- gaseous Ag(C2H4)⁺, singlet, cation of: (ethylene)silver: ωB97X-D3(BJ) Hirshfeld atomic charge of Ag 0.72 e, q_Hirshfeld(C2H4) 0.28 e
- gaseous Ag(PH3)⁻, singlet, in loosely held pieces, anion of: (phosphine)silver: ωB97X-D3(BJ) Hirshfeld atomic charge of Ag -0.87 e